Simulation summary

optB88-vdW//rev-vdW-DF2 gives HCN* dissociation to CN* and H* on the Mo/N termination of β-Mo$_{2}$N(001) (remark: not checked against measurements) a ΔE$_{r}$ (each adsorbed species calculated separately) of -0.14 eV.

RPBE//rev-vdW-DF2 predicts that the dissociation of adsorbed SiCl$_{3}$CH$_{3}$ into adsorbed SiCl$_{2}$CH$_{3}$ and Cl on the Ni/Si-terminated NiSi(111) surface (remark: not checked against measurements) has a ΔE$_{r}$ (each adsorbed species calculated separately) of -1.11 eV.